DFT results

We ran r²SCAN+rVV10 on S substituting for Br in Ba2HgO2Br2 (C2/m) (1 in 8) and found that its substitution energy E_sub is 2.80 eV.

We ran HSE06@PBE on the antifluorite Mg2Ge (111) surface (thickness t = 11.0 Å) and found that its EA is 2.56 eV.

We ran HSE06+D3(BJ) on In7GaSe8 (Cm) and found that its electron band mass is 0.13 mₑ.

When tin substituting for germanium in BaPdSiGe2 (I4mm) (1 out of 10) is calculated with r2SCAN, the substitution energy E_sub is 0.08 eV.

When a neutral rhodium vacancy in NbRhSi (Pnma) (24-site supercell) is calculated with HSE06, the density of electronic states g(E) within roughly 0.4 eV on either side of the Fermi level is 0.316 states/eV per atom.

When Zr2FePtSbAs (Cc) is calculated with MACE-MPA-0 (machine-learned potential), the Hill shear modulus is 54.79 GPa, the Young's modulus (Voigt–Reuss–Hill average) is 146.6 GPa, the maximum phonon frequency at Γ (simulation cell) is 251.6 cm^-1, the ΔE_mix vs. I-42d Zr2FePtSb2 and I-42d Zr2FePtAs2 is 13.47 meV/atom, the Poisson's ratio from the Hill-averaged bulk and shear moduli is 0.337 and the v_L (polycrystal) is 4.950 km/s.

We ran optB88-vdW on the LaRhGe (11-20) surface (P6_3/mmc) (thickness t = 4.2 Å) (remark: doubtful: it includes the strain energy of another functional's geometry) and found that its surface energy per unit area is 1.20 J/m2.

When FeNi2Pt4 (Immm) is calculated with SevenNet-0 (machine-learned potential), the aggregate shear-wave velocity V_S is 1.967 km/s and the Debye temperature Θ_D from the average sound velocity is 275.2 K.